DFT results

a shorted capacitor of wurtzite AlN (0001) between IrAl(110) electrodes, 8 cation planes thick, CsCl-type IrAl strained to fit the film, abrupt single-domain model, at the interface that the polarization points away from / r2SCAN+rVV10 (remark: not checked against measurements; the electrode is strained by up to 5.8%) / number of contacts per unit area between film N and electrode Al atoms: 7.2 per nm² / shortest N(film)–Al(electrode) distance: 1.91 Å / mean separation of film N and electrode Al atoms in contact across the interface: 1.96 Å / number of contacts per unit area between film N and electrode Ir atoms: 4.8 per nm² / shortest N(film)–Ir(electrode) distance: 2.20 Å / mean separation of film N and electrode Ir atoms in contact across the interface: 2.23 Å
(0001)-oriented wurtzite GaN between shorted (111)-oriented aluminum electrodes, 8 cation planes thick, fcc Al strained to fit the film, single domain, at the interface that the polarization points away from / r2SCAN+rVV10 (remark: not checked against measurements; an electrode reconstructed; an interface reacted) / number of contacts per unit area between film N and electrode Al atoms: 41.8 per nm² / shortest N(film)–Al(electrode) distance: 1.83 Å / mean separation of film N and electrode Al atoms in contact across the interface: 1.90 Å / number of contacts per unit area between film Ga and electrode Al atoms: 11.4 per nm² / shortest Ga(film)–Al(electrode) distance: 2.49 Å / mean separation of film Ga and electrode Al atoms in contact across the interface: 2.52 Å